First-principles data

the gas-phase dissociative electron attachment e⁻ + TiCl3(OCH2CF3) → TiCl3 + OCH2CF3⁻; B2GP-PLYP-D3(BJ)//ωB97X-D3(BJ) (remark: not checked against measurements); thermochemical threshold at 0 K 1.75 eV
dissociative ionization of gas-phase MnI3 by electron impact to give MnI2⁺ + I + 2e⁻; CCSD(T)//ωB97X-D3(BJ) (remark: not checked against measurements; includes a large, rough spin-orbit shift); thermochemical threshold at 0 K 10.24 eV
gaseous Cu(NHMe)⁺, doublet, cation of: (methylamido)copper; ωB97X-D3(BJ); zero-point energy EZP 1.424 eV; lowest harmonic frequency 99 cm-1; maximum harmonic vibrational wavenumber 3508 cm-1
La-substituted polar orthorhombic HfO2 with La on 12.5% of cation sites and 3.12% of the O sites vacant to compensate it, relaxed lattice parameters and positions (zero stress), one Hf28La4O62 SQS, no configurational averaging; hybrid DFT (HSE06) (remark: the polar phase is strongly distorted); mean static relative permittivity at constant strain 24.2; static dielectric tensor component ε11 at fixed strain, with 1 along the long axis a 22.0; strain-clamped static dielectric constant εbb 23.8; ε33^S (static, polar axis c) 26.8